{"compound": "TMS-functionalized α-cristobalite SiO₂(101) with 2.4 O-TMS and 2.4 OH per nm²", "system": "O atom (in O3; bonded to 2 O) of reacted O3 (turned into CH3O3 (with CH3 from the slab, on Si)), θ = 0.61 nm⁻²", "method": "r2SCAN on r2SCAN+rVV10 geometries", "remark": "one of several forms of this termination; other products may be lower; less sure, as electrons probably drifted into a level that the hole pulls down", "Bader charge of O with the core hole (hole charge included) [e]": 0.01, "change in adsorbate Bader electron population from the ground state to the core-hole state (overestimates electron transfer)": 0.41}
{"compound": "hydroxyl-terminated α-Al₂O₃(0001) at a bridging OH coverage of 15.3 nm⁻²", "system": "surface O atom (bonded to 2 Al, and to N of the adsorbate; accepting an H bond from O; 0.1 Å below the adsorbate-free surface's top heavy atom) beside reacted NH (turned into NH2 (with H from the slab, on O)), θ = 0.73 nm⁻²", "method": "r2SCAN on r2SCAN+rVV10 geometries", "remark": "other products may be lower", "Bader atomic charge q(O) in the electronic ground state [e]": -1.03, "Bader charge of O with the core hole (hole charge included) [e]": -0.59}
{"compound": "hydroxylated m-HfO₂(1̄11) with terminal and bridging OH coverages of 2.3 and 2.3 nm⁻²", "system": "surface O atom (bonded to 3 Hf, and to W of the adsorbate; 1.1 Å below the adsorbate-free surface's top heavy atom) beside the adsorbed product of the step O-H* + WF6 → O-WF5* + HF, θ = 0.76 nm⁻²", "method": "r2SCAN on r2SCAN+rVV10 geometries", "remark": "the product may have lower forms", "Bader atomic charge q(O) in the electronic ground state [e]": -1.27, "Bader charge of O with the core hole (hole charge included) [e]": -0.79}